Computed values

Formula, Space group, Theory, Formation enthalpy [eV atom⁻¹]
Ba5Ga5Pb, P-6m2, r2SCAN, -0.60